monoclinic ZrO2, (F_O + Y_Zr) complex, charge -1, spin 1/2, on the O site with 3 Zr at a mean 2.09 Å, about C1 symmetry, nucleus: Zr with 7 O at 2.05 to 2.29 Å, 5.71 Å from the atom with the most spin / PBEsol on HSE06 geometries (remark: hardly checked against measurements for such a metal; much of the isotropic part may be the PAW potential's error; the isotropic part is numerically unsure by about 3 MHz; the orbital term is left out, and may be large; the isotropic part lacks core polarization) / isotropic component of the ⁹¹Zr hyperfine tensor: -6.55 MHz